monoclinic zirconia, O(i)-Si(Zr) complex, charge -1, spin 1/2, about C1 symmetry, nucleus: Zr with 8 O at 2.07 to 2.40 Å, 2.26 Å from the atom with the most spin
functional: r²SCAN on HSE06 geometries
remark: this charge is never the stable one; the isotropic part is numerically unsure by about 3 MHz; the isotropic part lacks core polarization; in a test radical the isotropic part was over 25% off the all-electron value
isotropic ⁹¹Zr hyperfine coupling a: 10.4 MHz